Computed values

Formula & Symmetry & System & Method & Remark & Result & experimental value \\
\hline
trigonal AlAgSeS & P3m1, no. 156 & - & r²SCAN & - & calculated lowest direct bandgap 1.534 eV & - \\
tetragonal LaLu$_2$Ga$_2$ & I4/mmm, no. 139 & - & PBEsol+SOC & - & DOS near E$_F$ (about ±0.2 eV) 0.706 states/eV per atom & - \\
trigonal CsK$_2$I$_3$ & P$\bar{3}$m1, no. 164 & - & PBEsol & - & effective mass of electrons 0.33 m0 & - \\
cubic RbTcF$_6$ & Fm$\bar{3}$m, no. 225 & under biaxial strain of +1% in the (110) plane & WC & - & atomic volume 25.4 Å³ per atom & - \\
triclinic CsRbHOCl & P1, no. 1 & - & GAM & - & Θ$_D$ (elastic) 125.3 K & - \\
trigonal CsRb$_2$Cl$_3$ & P$\bar{3}$m1, no. 164 & - & HSE06 & - & calculated lowest direct bandgap 6.168 eV & - \\
orthorhombic HfSn$_3$Zr$_4$C$_2$ & Fmmm, no. 69 & - & r²SCAN & without LO-TO splitting & ω$_{max}$(Γ) 590 1/cm & - \\
monoclinic Rb$_2$NaInI$_4$ & P2/m, no. 10 & - & PET-MAD-S 1.6 (machine-learned potential) & - & G$_{VRH}$ 6.84 GPa; isotropic Young's modulus in the Voigt–Reuss–Hill (VRH) scheme 17.46 GPa; Poisson's ratio (Hill) 0.277; speed of sound (longitudinal, polycrystalline) 2.383 km/s; polycrystalline transverse sound velocity 1.324 km/s; Θ$_D$ (elastic) 124.9 K & - \\
cubic ZrRuNiIn & F$\bar{4}$3m, no. 216 & - & r²SCAN & - & atomic volume 16.2 Å³ per atom & - \\
monoclinic Hg$_6$Se$_4$TeS & Cm, no. 8 & - & N12 & - & enthalpy of mixing ΔH$_{mix}$ from the P3m1 end members Hg$_3$Se$_2$Te and Hg$_3$Se$_2$S 0.844 meV atom⁻¹ & - \\
rhombohedral CaZrO$_3$ (calcium zirconate) & R3c, no. 161 & - & PBEsol & - & lowest zone-center optical phonon frequency (negative if imaginary) 176.4 1/cm; ⟨ε$_∞$⟩ 4.526; directionally averaged long-wavelength refractive index 2.127; refractive index difference n$_e$ − n$_o$ -0.044 & CaZrO3 (orthorhombic perovskite, Pnma): refractive index = 2.06 (at 589 nm, greatest principal value) \\
tetragonal CaLa$_2$Li$_3$ & P4/mmm, no. 123 & - & SevenNet-0 (machine-learned potential) & - & E$_{form}$ 0.11 eV per atom & - \\